gas-phase dissociation Al(SiCl3)Cl2⁺ (rearranged) → AlCl2 + SiCl3⁺ by ωB97M-V//ωB97X-D3(BJ) (remark: not checked against measurements) → fragmentation energy at 0 K 1.66 eV
ScOsB2 (Pnma, orthorhombic), r2SCAN-relaxed structure, b < a < c by PBEsol + Boltzmann transport with a constant relaxation time (remark: the same calculation in r2SCAN missed its lab check on Hall coefficients for a constant mean free path) → ordinary Hall coefficient for B ∥ a and ω_cτ ≪ 1 at 295 K (R_H < 0 for electrons) -16.9 ×10⁻¹⁰ m³/C, ordinary low-field Hall coefficient R_H for B ∥ b at 295 K (negative for electrons) -0.045 ×10⁻¹⁰ m³/C, initial slope dρ_H/dB of the ordinary Hall resistivity at 295 K for B ∥ c (negative if electron-like) 0.377 ×10⁻¹⁰ m³/C, ordinary R_H at 295 K (low-field limit, directional average, negative if electron-like) -5.51 ×10⁻¹⁰ m³/C
amorphous In-Ga-Zn oxide (In:Ga:Zn = 1:3:2), In atom (bonded to 5 O; 2.66 Å from the defect) at interstitial H (charge +1; as a hydroxyl; nearest metals Zn at 2.4 Å, Zn at 2.5 Å, Ga at 2.6 Å, Zn at 2.7 Å and In at 2.7 Å) by HSE06 on r2SCAN geometries (remark: such values missed their lab check, which had only other elements; a learned potential made the glass) → C_Q(¹¹⁵In) -285 MHz
Ru(0001) (clean surface), O atom (in Cl2MoO; bonded to Mo, and to Ru of the surface) of the adsorbed product of the step MoO2Cl2 → MoOCl2* + O*, surface coverage 0.99 nm⁻² by RPBE ΔSCF on r2SCAN+rVV10 geometries (remark: its lab check passed, but had no case like this; the product may have lower forms) → BE(O 1s) relative to the Fermi edge with single-line experimental calibration 530.21 eV
amorphous indium gallium zinc oxide with an atomic ratio of In:Ga:Zn = 1:2:1, O atom (bonded to 1 In, 1 Ga and 1 Zn; 3.87 Å from the defect) at an O vacancy holding one H (charge -1; as H on metal; the missing O was bonded to 3 Ga; nearest metals Ga at 1.4 Å, Zn at 2.0 Å, Ga at 2.3 Å, Zn at 3.0 Å and Ga at 3.2 Å) by DFT-r2SCAN (remark: not checked against measurements; a learned potential made the glass; metals trap two of the electrons, and in HSE06 such forms are almost never as stable as charge +1; without the cell's charged background, about 0.2 eV higher per unit of positive charge; with the core hole its sign may differ) → initial-state contribution to the O 1s binding energy shift from the average over O atoms in the defect-free film -0.71 eV, initial-state chemical shift of the O 1s XPS binding energy from the same atom's defect-free value -0.01 eV
Rh2Si (Pnma), 0.2 at.% excess Si by PBEsol + transition-state theory with r2SCAN vibrations (remark: the same calculation in r2SCAN missed its lab check on diffusion in compounds; a lower path may exist) → Arrhenius activation energy of the a-axis net-transport diffusion coefficient (not the tracer one) of Rh at 300 °C 1.77 eV, log10 of the mass-transport (non-tracer) diffusion coefficient of Rh along the a axis in cm²/s at 100 °C -29.0, log10 of the mass-transport (non-tracer) diffusion coefficient of Rh along the a axis in cm²/s at 300 °C -20.7, log10 of the mass-transport (non-tracer) diffusion coefficient of Rh along the a axis in cm²/s at 400 °C -18.4
densified amorphous SiO2, one Kr atom, at one cell's lowest site, centred 2.73 Å from the nearest atom of the undisturbed glass, closest contact Kr to O 2.93 Å by PBE0-D3(BJ) on r2SCAN+rVV10 geometries (remark: not checked against measurements; the glass is a bond-switching model) → incorporation energy E_inc (free-gas reference, negative means bound) 0.29 eV
gaseous WI6, name: tungsten hexaiodide by ωB97M-V//ωB97X-D3(BJ) → I 5p character of the orbital vacated on vertical ionization 100 %, root-mean-square orbital radius r_rms of the electron removed by vertical ionization 2.6 Å
low-density non-crystalline InGaZnO4 (mass density 4.75 g/cm³), O atom (of a hydroxyl; neighbours Ga at 1.88 Å (which has 3 O), In at 2.21 Å (6 O); H at 0.964 Å; 0.96 Å from the defect) at an O vacancy holding two H (charge +2; as one H on metal and a hydroxyl; the missing O was bonded to 1 In, 1 Ga and 1 Zn; nearest metals Ga at 1.8 Å, In at 2.1 Å, Zn at 2.6 Å, Ga at 3.1 Å and Zn at 3.8 Å) by HSE06 ΔSCF on r2SCAN geometries (remark: a learned potential made the glass; without the cell's charged background, about 0.2 eV higher per unit of positive charge) → O 1s XPS binding energy shift vs. the mean over O atoms in the defect-free film 2.41 eV
AlF3(ads) on Al3Ta(110) with Al termination by detailed balance with unit sticking on RPBE//rev-vdW-DF2 (remark: the same calculation in rev-vdW-DF2 missed its lab check on binding energies) → log10 k_des (s⁻¹) at 200 °C -1.8, log10 k_des (s⁻¹) at 300 °C 1.4, log10 k_des (s⁻¹) at 400 °C 3.6
bare β-Si3N4(0001), surface Si atom (bonded to 3 N, and to F of the adsorbate; 0.2 Å below the adsorbate-free surface's top heavy atom; one of 3 alike) beside reacted WF6 (split into F4W (on N and Si) and 2 × F (on Si)), coverage 0.67 per nm² by HSE06 ΔSCF on r2SCAN+rVV10 geometries (remark: its lab check passed, but had no case like this; the surface is metastable, as it has a lower form; other products may be lower) → silicon 2p3/2 ionisation energy referred to the adsorbate-free surface's vacuum level after calibration against a single measured line 107.42 eV, Si 2p3/2 relative binding energy (substrate line set to zero) 0.61 eV
(31-40)-oriented 180° domain wall in BN with the wurtzite structure, IDB* domain wall, kink-to-kink distance 3½ cells, elementary step carried by the kinks already present by r2SCAN+rVV10 (remark: this method missed its lab check) → interfacial expansion normal to the DW 3 pm
Al on the Cu site at the (112)[1-10] symmetric tilt grain boundary in θ-CuAl2, in place of an copper atom 0.2 Å from the boundary plane, one antisite atom per 0.83 nm² by DFT-r2SCAN (remark: not checked against measurements; the antisite atom relaxes over 1 Å off that site) → E_seg vs. substitutional solute in bulk CuAl2 (E_seg < 0: segregation favored) 0.20 eV
amorphous Al2O3 surface with F at an areal density of 7.2 atoms/nm², P atom (bonded to 3 H, and to Al of the surface) of intact adsorbed PH3, surface coverage 0.90 nm⁻² by r2SCAN+rVV10 (remark: one small patch, and a learned potential made the glass; the surface is metastable, as it has a lower form) → r(P-H) 1.41 Å, distance from adsorbate P to the bonded surface Al atom 2.54 Å, height relative to the topmost heavy atom of the surface before adsorption 0.7 Å
gas-phase dissociative electron attachment e⁻ + SnMe3(CH2SiMe3) → SnMe2(CH2SiMe3) + CH3⁻ by PBE0-D3(BJ)//ωB97X-D3(BJ) (remark: not checked against measurements) → thermodynamic energy threshold E_thr at 0 K 2.95 eV
gas-phase dissociation HfCp2Me⁻ → HfCpMe⁻ + Cp by ωB97M-V//ωB97X-D3(BJ) (remark: not checked against measurements; more diffuse functions might bind the anion more) → fragmentation energy at 0 K 4.42 eV
WC (P-6m2, hexagonal), Ag incorporated on the W sublattice by RPBE on r2SCAN geometries (remark: not checked against measurements) → Ag impurity formation energy, referenced to bulk Ag and bulk W 5.64 eV
wurtzite GaN (P63mc, hexagonal), B hopping between interstitial positions, path: the lowest for long-range travel within one plane, charge +3 by DFT-PBEsol (remark: a rival form or path lies close; not checked against measurements) → migration volume (positive if pressure raises the barrier) 1.4 Å3, strain derivative of the migration barrier for biaxial strain in the (001) plane (tensile positive) -59 meV/%, min. dE_m/dε over orientations (uniaxial stress ∥ [100], tensile ε > 0) -58 meV/%, highest change in migration barrier per unit tensile strain over all orientations, uniaxial stress along [100] 28 meV/%
a-SiOCN containing 11 at.% H (Si40O40N18C10H14 cell), reaction Si-N + H2O → Si-OH + H-N of one molecule with one Si-N bond, at a representative 1.73 Å Si–N bond, attacked Si coordinated by 2 O, 1 N and 1 C, leaving N by 3 Si at 116° and 118° to the bond by PBE0-D3(BJ) on r2SCAN+rVV10 geometries (remark: the glass is a bond-switching model; the attacked bond doesn't fully break; a higher saddle may lie on the way) → theoretical Γ-point band gap of the cell at the transition state 6.44 eV
molecule of C5H9NO4 in an aqueous environment, singlet, protonated at amine N and carboxyl O; ligand, in any protonation state: L-glutamate by ωB97M-V/SMD//B3LYP-D4 with 12 explicit outer waters → average net IAO charge on all outer waters combined -0.11 e
MoO2Cl2 on the hydroxylated (001) facet of anatase-phase TiO2 carrying 4.7 terminal OH groups per nm², molecular adsorption, coverage 0.78 nm⁻² by RPBE-D3//r2SCAN+rVV10 (remark: not checked against measurements; distant slab atoms move, so it may depend on the cell's size; the real surface's reconstruction is left out) → adsorbate binding energy E_b (more negative = stronger binding) -0.74 eV
InAs:Se (F-43m, N_Se = 2.8×10²⁰ cm⁻³, 1.56% of As sites), periodically arranged neutral impurities, cell dimensions from r2SCAN+rVV10 for the undoped crystal, no spin-orbit interaction by LAK on r2SCAN geometries (remark: the same calculation in HSE06 missed its lab check) → theoretical change in E_g on adding as many electrons to the undoped host in jellium -0.004 eV
BaPd2Bi2 (P21/m, monoclinic), r2SCAN-relaxed structure, b < a < c by DFT-HSE06 (remark: without dispersion, so weakly bound layers or chains may lie too far apart) → ρλ (constant λ, from direction-averaged σ) 19.1 ×10⁻¹⁶ Ω m²
ferroelectric orthorhombic HfO2, vacancy on the O sublattice, +1 charge state, spin-1/2, at the O site with 3 Hf neighbors at an average distance of 2.10 Å, near-C1 symmetry by PBEsol on HSE06 geometries (remark: the electron may be partly the host's own) → total net spin on hafnium atoms 0.61 electrons, total net spin on oxygen atoms 0.39 electrons